Crystal, System, Method, Remark, Vertical EA [eV], VDE of the anion [eV]
gaseous RuI3, name: ruthenium triiodide, CCSD(T)//ωB97X-D3(BJ), "not checked against measurements; probably a little low, as the bonds to iodine come out too short", 3.08, 3.92
gaseous BiI2, name: bismuth diiodide, ωB97M-V//ωB97X-D3(BJ), "not checked against measurements; probably a little low, as the bonds to iodine come out too short", 2.20, 3.58